DFT results

tetragonal SnO2 (P42/mnm) with 3.12% of the O atoms replaced by Br (1.7×10²¹ cm⁻³), periodic array of neutral dopants, at the undoped r2SCAN lattice, site symmetry m, no spin-orbit coupling; LAK on r2SCAN geometries (remark: not checked against measurements; another form is close in energy, and other methods may prefer it); doped-to-undoped band velocity ratio at the Fermi surface, corrected for supercell band folding: 0.96; spectral weight of the unfolded band at the Fermi surface: 93 %; Br character of the band at the Fermi surface: 2.1 %; projected weight of the undoped band on the atom to be replaced, at the Fermi surface: 1.4 %
an extra Co atom in amorphous Si2N2O, Fermi level at mid-gap; PBEsol on r2SCAN geometries (remark: not checked against measurements; a learned potential made the glass; the guest binds to a flaw of the glass in some cells; this method may prefer other sites); stable charge state q: 0.00 e
reaction SiH2SiH2* → 2 SiH2* on Si-terminated hexagonal MoSi2(10-11); rev-vdW-DF2 (remark: the saddle has no imaginary mode on a rigid slab); r‡(Si–Si), breaking bond: 2.62 Å; net atomic Bader charges summed over the adsorbate in the transition state: 0.03 e; ΔE_ZPE‡ for the forward reaction: 0.02 eV
isolated neutral Mn–Hf diatomic system, state: lowest found, energy reference: free atoms; scalar-relativistic LDA (remark: not checked against measurements); E_int at R = 0.7 Å: 643.8 eV; E_int at R = 0.8 Å: 354.9 eV; E_int at R = 0.9 Å: 199.5 eV
beta-Si3N4 (space group P63/m), Re on Si's site, in its lowest form at each charge; r²SCAN (remark: the supercell may bias an open shell's anisotropy; not checked against measurements); minimum eigenvalue of the elastic dipole tensor P(q = +1), electron chemical potential at the VBM (positive for a defect that expands the host): 5.4 eV; P_2 (principal elastic dipole components ordered P_1 ≤ P_2 ≤ P_3, positive = expansive), q = +1, E_F = E_VBM: 14.9 eV; largest principal value of the elastic dipole tensor in charge state +1 with the Fermi level at the VBM (positive for lattice expansion): 15.4 eV
gas-phase DI channel e⁻ + WSF4 → 2e⁻ + WF4⁺ + S; r2SCAN-D4//ωB97X-D3(BJ) (remark: not checked against measurements); thermodynamic threshold energy at 0 K: 14.02 eV
HfN (space group Fm-3m), glide on (110) with slip vector 1/2[1-10], ε_∥ = +2% (biaxial, in-plane, tension positive); RPBE on r2SCAN geometries (remark: not checked against measurements); unstable stacking fault energy γ_usf with relaxation only normal to the slip plane: 1107 mJ/m²
polycrystalline bcc W interconnect line with a 1 nm nonconducting liner, trench twice as deep as wide, 295 K, diffuse walls, no grain boundaries; PBEsol + a Boltzmann-Landauer line model (remark: not checked against measurements; some of the line model's inputs missed their lab checks); R_line per unit length at trench CD = 12 nm: 459 Ω/μm
CoSi2, A step (close-packed, with a square microfacet) on the (111) surface, fluorite structure, unreconstructed, terrace ending in a whole Si-Co-Si layer, one layer high, from the vicinal (112) surface with terraces 8.7 Å wide, lowest-energy edge termination in PBEsol at midway chemical potentials, whose least coordinated atom is Si with 5 neighbours, with 1 more Si atom per period than the crystal and its terraces would have; RPBE on rescaled PBEsol geometries (remark: such dipoles came out smaller than the few measured ones); step-edge dipole p_step per unit cell along the step (positive if the work function drops): 0.252 D
amorphous Al2O3 with 7.2 OH/nm², full inhibitor layer of 1-hexyne (bound by BuCCH + H* → C6H11*), 1.11 nm² periodic slab, molecular surface concentration 3.6 nm⁻²; r2SCAN+rVV10 (remark: one patch of a glass that a learned potential made; sensitive to the site; the slab has a lower form; this layer may not form); largest opening diameter after removal of the most weakly bound molecule: 3.0 Å; fraction of the surface shadowed by the molecules' van der Waals spheres: 0.91; maximum gap diameter, d_max: 1.6 Å; average height of each molecule's highest atom above the surface: 5.3 Å
amorphous SiO2 with 4.1 OH/nm², full inhibitor layer of 2,2,6,6-tetramethyl-3,5-heptanedione (enol) (bound by Hthd + OH* → C11H19O2* + H2O), 1.45 nm² periodic slab, molecular surface concentration 1.4 nm⁻²; ωB97M-V//r2SCAN+rVV10 (remark: r2SCAN+rVV10 missed its lab check on layers' densities and losses; one patch of a glass that a learned potential made; the full layer is unfavourable at 200 °C and 100 Pa; the slab has a lower form); total reaction energy of the layer divided by its number of molecules: -0.24 eV; reaction energy of re-inserting the least stable molecule into the layer: -0.10 eV
amorphous indium-zinc oxide (1:1 In:Zn), O atom (bonded to 1 In and 3 Zn; 3.68 Å from the defect) at interstitial H (charge +1; as a hydroxyl; nearest metals In at 2.3 Å, Zn at 2.5 Å, In at 2.6 Å, In at 2.6 Å and In at 2.9 Å); LAK on r2SCAN geometries (remark: such values missed their lab check; a learned potential made the glass); C_Q(¹⁷O): 1.41 MHz
amorphous InGaZnO_x (In/Ga/Zn molar ratio 1/3/2), O atom (bonded to 2 Ga and 1 Zn; 2.84 Å from the defect) at an O vacancy holding two H (charge 0; as two H on metals; the missing O was bonded to 2 Ga and 1 Zn; nearest metals Ga at 1.9 Å, Ga at 2.0 Å, Zn at 2.2 Å, Ga at 3.1 Å and Ga at 3.2 Å); r²SCAN (remark: not checked against measurements; a learned potential made the glass; with the core hole its sign may differ); initial-state O 1s binding energy relative to the average for oxygen in the defect-free film: -0.21 eV; initial-state ΔBE(O 1s) vs. the same atom without the defect: -0.27 eV
Ag grain boundary diffusion along the Σ9 (221)[1-10] symmetric tilt boundary in fcc Au; PBEsol (remark: the same calculation in r2SCAN missed its lab check); substitutional Ag energy relative to the most stable Ag site there: 0.00 eV; energy of the Ag_Au–v_Au pair above the most favourable Ag configuration there: 0.58 eV; energy of interstitial or interstitialcy Ag above the most favourable Ag configuration there: 0.93 eV
T-phase (P42/nmc) HfO2 (001) film with 6 layers of metal ions and vacuum on both sides, ε_∥ = +3% (biaxial), both faces clean, symmetry constraints on, (hkl) in the 3.6 × 3.6 × 5.2 Å setting; HSE06 on r2SCAN+rVV10 geometries (remark: not checked against measurements); energy of the bulk counterpart under the same strain above the strain-free bulk P21/c phase: 265.7 meV per cation
LaSi2 (space group I41/amd), silicon self-interstitial; r2SCAN + defect scattering theory (remark: not checked against measurements); Tr(Δρ_0)/(3c) (c → 0): 21.8 μΩ cm per at.%; a-axis residual resistivity per atomic percent in the dilute limit: 20.5 μΩ cm per at.%; out-of-plane (c-axis) residual resistivity per at.%, dilute limit: 24.6 μΩ cm per at.%
4.5×10²⁰ cm⁻³ N-doped SiC (polytype 3C, F-43m, Si-site dopant fraction 0.926%), regular array of uncharged dopant atoms, r2SCAN-optimized cell of the undoped host, site point group 3m, spin-orbit effects omitted; LAK on r2SCAN geometries (remark: not checked against measurements; other states lie between the host-like edges); theoretical shift in bandgap energy from the undoped to the doped crystal (host-like band edges): 0.028 eV
isolated neutral Ne–As diatomic system, state: lowest found, energy reference: free atoms; scalar-relativistic MP2 (remark: not checked against measurements); E_int at R = 0.15 Å: 10969.9 eV; E_int at R = 0.2 Å: 6329.8 eV; E_int at R = 0.25 Å: 4053.6 eV; E_int at R = 0.3 Å: 2663.7 eV; E_int at R = 0.35 Å: 1806.0 eV; E_int at R = 0.4 Å: 1263.7 eV
gaseous HOBr⁺, doublet, cation of: hypobromous acid; ωB97X-D3(BJ); O Hirshfeld charge: 0.01 e; H Hirshfeld charge: 0.28 e; Br Hirshfeld charge: 0.72 e; Hirshfeld spin population on the O atom: 0.34; Hirshfeld spin population on the H atom: 0.01; Hirshfeld spin population on the Br atom: 0.66
Sn-doped β-Ga2O3 (C2/m, 2.5% of Ga sites substituted, 9.5×10²⁰ cm⁻³), ordered array of neutral impurities, 6 nearest-neighbor O, pure host's r2SCAN lattice, spin-orbit coupling neglected; LAK on r2SCAN geometries (remark: not checked against measurements); ΔE_VBM (doped minus undoped, host cores aligned): -0.038 eV; unfolded weight at the valence band edge E_v: 97 %; Sn-projected weight of the valence-band edge: 0.0 %; doping-induced conduction band edge shift (aligned at the host cores): -0.087 eV; CBM spectral weight: 99 %; percentage contribution of tin to the conduction band minimum (CBM): 3.3 %
H2O2 adsorbed on bare MgO(100), coverage 0.71 per nm², intact; ωB97M-V//r2SCAN+rVV10; adsorption energy, defined as E(adsorbate/surface) − E(surface) − E(free adsorbate): -0.89 eV
SiMe3(OMe) adsorbed on TiN(111), with a full layer of O in the places of the next N, coverage 1.08 per nm², intact; rev-vdW-DF2 (remark: not checked against measurements; an idealized termination; a bond of the surface opens); adsorption energy, defined as E(adsorbate/surface) − E(surface) − E(free adsorbate): -0.74 eV
SiTi (space group Pnma), (111) surface, outer planes as cut: Si/Ti/Si/Ti at depths of 0.0/0.6/0.8/1.0 Å, axes: 6.5 × 3.6 × 5.0 Å; RPBE//rev-vdW-DF2 (remark: not checked against measurements); specific surface energy: 1.69 J/m²
NiSi(010) (clean surface, Pnma indexing, b = shortest axis), Cl atom (bonded to Si of the surface; one of 2 alike) of reacted SnCl4 (split into Cl2Sn (on Ni and Si) and 2 × Cl (on Si)), θ = 0.89 nm⁻²; RPBE ΔSCF on r2SCAN+rVV10 geometries (remark: its lab check passed, but had no case like this; the thin slab distorts; the surface is metastable, as it has a lower form; other products may be lower); BE(Cl 2p3/2) relative to the Fermi edge with single-line experimental calibration: 198.74 eV
isolated neutral Cd–Ir diatomic system, lowest-energy state found, classical scattering from the repulsive branch, Cd incident on Ir at rest, as a function of laboratory energy; scalar-relativistic r2SCAN (remark: not checked against measurements); nuclear stopping cross-section S_n(E) at E = 158 eV: 403 eV Å²; nuclear stopping cross-section S_n(E) at E = 475 eV: 792 eV Å²; nuclear stopping cross-section S_n(E) at E = 1585 eV: 1530 eV Å²; nuclear stopping cross-section S_n(E) at E = 4754 eV: 2610 eV Å²
Si(110) at 1 ML H coverage (one H on every top-layer Si), reaction Si-H* + Si2H6 → Si-SiH3* + SiH4, 1.25 nm² periodic slab, gas held at 10 Pa; transition-state theory on r2SCAN+rVV10 (remark: this method missed its lab check on sticking probabilities); Arrhenius activation energy E_a with the adsorbed state as initial state, T = 250 °C: 2.29 eV; log10 of the prefactor of the reaction from the adsorbed state in s⁻¹ at 250 °C: 11.3; log10 k_fwd (k_fwd in s⁻¹, adsorbed reactant) at 250 °C: -10.7; lg(k_rev/s⁻¹), T = 250 °C: -12.7; base-10 logarithm of the reactive sticking coefficient, 250 °C: -24.4
second transition state in the aqueous cleavage of the Si-O bond of Si(OH)3-OAl(OH)3⁻ (a cluster model of a silicate of Al) by H3PO4, 3 further explicit waters, etchant at 1 mol/L, associative path; at this point: H transfer; B3LYP-D4/C-PCM; distance between the central Si and the leaving O: 1.692 Å; imaginary frequency magnitude: 664 cm⁻¹
zinc-blende AsGa, complex formed by an arsenic vacancy and arsenic-site nitrogen, in the lowest-energy configuration along its migration path; HSE06 (remark: a rival form or path lies close; the same calculation in r2SCAN missed its lab check); relaxation volume of the defect with charge +1, electron chemical potential at the VBM: -36.1 Å3; relaxation volume ΔV_rel of the +1 charge state, Fermi energy at the conduction band edge: -17.2 Å3
the gas-phase dissociative electron attachment e⁻ + SiH3F → SiH3⁻ + F; PBE0-D3(BJ)//ωB97X-D3(BJ) (remark: not checked against measurements); thermodynamic threshold energy at 0 K: 4.86 eV
gaseous CH2Cl2, name: dichloromethane; binary-encounter-Bethe (BEB) theory on Hartree-Fock orbitals with an ωB97M-V threshold; peak electron-impact TICS: 8.90 Å²
zinc-blende BP (space group F-43m), boron-site beryllium, q = -1, defect density 1×10²⁰ cm⁻³, RTA at 300 K, without phonon-carrier scattering; r2SCAN + T-matrix and Boltzmann transport (remark: this method missed its lab check on dopants that give free carriers); cut-off frequency below which phonon modes account for 50% of the lattice heat conduction: 4.7 THz; phonon mean free path (MFP) at which cumulative κ reaches 50% of the total: 690 nm
gaseous MoO2HCl⁺, doublet, rearranged, cation of: chlorohydridodioxomolybdenum; ωB97X-D3(BJ); minimum O atomic spin population (Hirshfeld): -0.01; highest Hirshfeld spin population among the oxygen atoms: 0.04; Hirshfeld spin population on the H atom: 0.00; Hirshfeld spin population on the Cl atom: 0.04